First-principles data

cubic intermetallic Ti6IrGa (Pm-3) by r2SCAN → principal EFG component Vzz at the Ti site -4.59 ×10²¹ V/m², electric field gradient asymmetry η at the titanium nucleus 0.96, absolute value of eQV_zz/h at the titanium nucleus 27.4 MHz, max. NQR freq. (Ti) 5.29 MHz, principal EFG component Vzz at the Ir site 0.00 ×10²¹ V/m², principal EFG component Vzz at the Ga site 0.00 ×10²¹ V/m²
tetragonal intermetallic Sc2MoAg (P4/mmm) by r2SCAN → ρλ product along the least favorable axis 12.3 ×10⁻¹⁶ Ω m²
Sr2CoPN (P21/m) by HSE06 → calculated lowest direct bandgap 2.07 eV
Ba2FeS3 (Pnma) by r2SCAN+rVV10 → rigidity modulus 27.9 GPa, Young's modulus 70.7 GPa, Poisson's ratio σ 0.27, crystallographic density Dx 4.50 g/cc, B 50.4 GPa, elastic anisotropy index Aᵁ 0.12
Na4HoSc3Se8 (R-3m) by r2SCAN shifted to the HSE06 gap (remark: 4f levels left out) → calculated absorption threshold measured from the band-gap energy 0.71 eV, threshold energy for direct absorption of 10 per micrometer 3.13 eV, direct optical absorption coefficient α at λ = 589 nm 0.00 per μm, ideal solar conversion efficiency of a 0.5 micron thick PV cell without phonon-assisted absorption 5.4 %
monoclinic Y2Ag5F12 (yttrium silver fluoride) (C2/m) by r2SCAN shifted to the HSE06 gap → refractive index (589 nm, 26° from c) 1.65, 589 nm refractive index along an indicatrix axis inclined at 3° to b 1.99, n(589 nm) at 25° from the a axis 2.28
trigonal La3P2Te (P-3m1) by r2SCAN+rVV10 → mean atomic volume 29.5 Å³/atom
tetragonal Y2MnCo3Ge4 (yttrium manganese cobalt germanide) (P-4m2) by r2SCAN → intraband plasma frequency 3.72 eV, square root of the mean-square Fermi velocity 4.05 ×10⁵ m/s, electrical resistivity times electron MFP 15.3 ×10⁻¹⁶ Ω m², minimum plasma energy ħω_p 1.34 eV, highest plasma frequency ωp in any direction 4.46 eV, ρ0λ along the best axis 10.8 ×10⁻¹⁶ Ω m²